According to LAK on r2SCAN geometries, an In atom (bonded to 4 O; 2.59 Å from the defect) at interstitial H (charge -1; as a hydroxyl; nearest metals Ga at 2.3 Å, In at 2.6 Å, In at 2.7 Å, Ga at 2.7 Å and Ga at 2.7 Å) in amorphous indium-gallium oxide (1:1 In:Ga) (remark: such values missed their lab check, which had only other elements; a learned potential made the glass; metals trap two of the electrons, and in HSE06 such forms are almost never as stable as charge +1; includes a lasting rearrangement of the glass) has a ¹¹⁵In quadrupolar coupling constant C_Q of -174 MHz. At the r2SCAN with semicore states level, an In atom (bonded to 5 O at 2.05 to 2.50 Å) in amorphous In-Ga-Zn-O (In:Ga:Zn = 4:1:1) (pristine structure from quench run 6) (remark: such values missed their lab check, which had only other elements; a learned potential made the glass) shows a ¹¹⁵In quadrupolar coupling constant C_Q of -330 MHz. According to HSE06 on r2SCAN geometries, an In atom (with a share of the trapped electrons; neighbours O at 2.14, 2.17 and 2.30 Å; nearest metal Zn at 2.74 Å; 1.99 Å from the defect) at an O vacancy with one H 3.0 Å away (charge -1; as H on metal; the missing O was bonded to 2 Ga and 1 Zn; the metals nearest to the vacant site are Zn at 1.8 Å, In at 2.0 Å, In at 2.5 Å, Ga at 3.3 Å and Ga at 3.5 Å) in amorphous In-Ga-Zn-O (In:Ga:Zn = 2:3:1) (remark: such values missed their lab check, which had only other elements; a learned potential made the glass; metals trap two of the electrons, and in HSE06 such forms are almost never as stable as charge +1; includes a lasting rearrangement of the glass) has a ¹¹⁵In quadrupolar coupling constant C_Q of -392 MHz and an electric field gradient asymmetry parameter of 0.80. At the LAK on r2SCAN geometries level, an In atom (neighbours O at 2.07, 2.09, 2.09, 2.16 and 2.24 Å; nearest metal Zn at 2.98 Å; 2.87 Å from the defect) at interstitial H (charge +1; as a hydroxyl; nearest metals Ga at 2.5 Å, In at 2.6 Å, In at 2.6 Å, In at 2.9 Å and In at 3.1 Å) in amorphous In-Ga-Zn-O (In:Ga:Zn = 5:1:3) (remark: such values missed their lab check, which had only other elements; a learned potential made the glass) shows a ¹¹⁵In quadrupolar coupling constant C_Q of 183 MHz and an electric field gradient asymmetry parameter of 0.78. According to HSE06 on r2SCAN geometries, an In atom (bonded to 5 O; 3.77 Å from the defect) at interstitial H (charge +1; as a hydroxyl; nearest metals In at 2.4 Å, In at 2.6 Å, Ga at 2.8 Å, In at 2.8 Å and In at 3.0 Å) in amorphous indium-gallium oxide (3:1 In:Ga) (remark: such values missed their lab check, which had only other elements; a learned potential made the glass; includes a lasting rearrangement of the glass) has a ¹¹⁵In quadrupolar coupling constant C_Q of 232 MHz. At the r²SCAN level, an In atom (bonded to 6 O; 2.26 Å from the defect) at an O vacancy holding one H (charge -1; as H on metal; the missing O was bonded to 1 In, 2 Ga and 1 Zn; nearest metals Ga at 1.7 Å, Zn at 2.1 Å, In at 2.3 Å, Ga at 2.6 Å and Ga at 3.4 Å) in amorphous In-Ga-Zn oxide (In:Ga:Zn = 1:4:1) (remark: such values missed their lab check, which had only other elements; a learned potential made the glass; metals trap two of the electrons, and in HSE06 such forms are almost never as stable as charge +1; includes a lasting rearrangement of the glass) shows a ¹¹⁵In quadrupolar coupling constant C_Q of 150 MHz and an electric field gradient asymmetry parameter of 0.64. At the r²SCAN level, an In atom (bonded to 6 O; to 5 O without the defect; 2.75 Å from the defect) at interstitial H (charge +1; as a hydroxyl; nearest metals Ga at 2.4 Å, In at 2.6 Å, In at 2.8 Å, In at 2.9 Å and Zn at 3.2 Å) in amorphous In-Ga-Zn-O (In:Ga:Zn = 10:1:1) (remark: such values missed their lab check, which had only other elements; a learned potential made the glass; includes a lasting rearrangement of the glass) shows a ¹¹⁵In quadrupolar coupling constant C_Q of -239 MHz and an electric field gradient asymmetry parameter of 0.64. According to LAK on r2SCAN geometries, an In atom (bonded to 5 O at 2.04 to 2.29 Å) in amorphous In-Ga-Zn-O (In:Ga:Zn = 3:1:1) (pristine structure from quench run 8) (remark: such values missed their lab check, which had only other elements; a learned potential made the glass) has a ¹¹⁵In quadrupolar coupling constant C_Q of -192 MHz.